compound; symmetry; system; theory; result
Ta2TiCo9; P-3m1; +3% biaxial strain in the (0001) plane, other dimensions held; HSE06 hybrid DFT; computed electronic band gap 0.00 eV
BaCdBiH; P3m1, #156; -; r2SCAN meta-GGA; volume per atom 27.3 A^3/atom
NaICl₂; P6₃/mmc, #194; -; HSE06 hybrid DFT; computed E_g^dir 2.588 eV
SnPbSeTe; Pmn21; -; rVV10; volume per atom 32.5 A^3/atom